a single Sn atom adsorbed on a suspended 2H-WSe2 monolayer was studied in HSE (remark: such sites, shapes and spins missed their lab check), where its z(Sn) − z(outer atomic plane), charge state q = +1 equals 2.27 Å, its Q_B(Sn) at q = +1 equals 0.68 e, its μ_spin, net, at charge 0 equals 2 μ_B, its d_NN(Sn–Se), q = 0 equals 2.73 Å, its z(Sn) − z(outer atomic plane), charge state q = 0 equals 2.70 Å and its Q_B(Sn) at q = 0 equals 0.15 e.

A C atom (in C6H13S; bonded to 3 H and C) of reacted HexSH (split into C6H13S (on Ru) and H (on Ru)) on pristine Ru(0001) (coverage 0.99 per nm²) was studied in r2SCAN ΔSCF on r2SCAN+rVV10 geometries (remark: its lab check passed, but had no case like this; other products may be lower), where its C 1s BE (vs. E_F, one-point calibration to experiment) equals 284.46 eV.